crystal; symmetry; case; functional; remark; result
wurtzite GaN; P63mc; Fe on Ga's site next to a vacancy of N, charge +2, spin 2, about Cs symmetry, nucleus: Ga with 4 N at 1.94 to 1.96 Å, 3.09 Å from the atom with the most spin, mean of 2 alike; r2SCAN on HSE06 geometries; -; "⁶⁹Ga quadrupole coupling constant 5.08 MHz; Voronoi spin population of the atom 0.009 electrons"
InGaZnO4; P2/m, no. 10; substitutional Hf impurity at the In site neighboring a missing Ga atom, Ga and Zn ordered in rows, charge -1, spin 1/2, on the In site with 6 O at a mean 2.19 Å, about C1 symmetry, nucleus: Ga with 5 O at 1.80 to 2.17 Å, 2.17 Å from the atom with the most spin; DD-PBE0 on HSE06 geometries; -; "⁶⁹Ga quadrupole coupling constant -21.2 MHz; Voronoi spin population of the atom -0.005 electrons"
beta-Ga2O3; C2/m; Ge on Ga's site next to a vacancy of Ga, charge -1, spin 1/2, on the Ga site with 4 O at a mean 1.84 Å and the Ga site with 4 O at a mean 1.84 Å, about Cs symmetry, nucleus: Ga with 6 O at 1.91 to 2.05 Å, 2.05 Å from the atom with the most spin, mean of 2 alike; DD-PBE0 on HSE06 geometries; this charge is never the stable one; "⁶⁹Ga quadrupole coupling constant 11.8 MHz; Voronoi spin population of the atom -0.005 electrons"
low quartz (SiO2); -; substitutional Ga impurity at the Si site neighboring a substitutional N impurity at the O site, charge -1, spin 1/2, about C1 symmetry, nucleus: Ga with 3 O at 1.81 Å and 1 N at 1.87 Å, part of the defect, 1.87 Å from the atom with the most spin; HSE; -; "⁶⁹Ga quadrupole coupling constant -14.5 MHz; quadrupole asymmetry parameter 0.51; Voronoi spin population of the atom 0.003 electrons; PAW-sphere s spin population of the atom -0.007 electrons; net p-electron spin within the atom's projector augmented-wave sphere -0.008 electrons; integrated d spin density inside the atomic PAW sphere 0.010 electrons"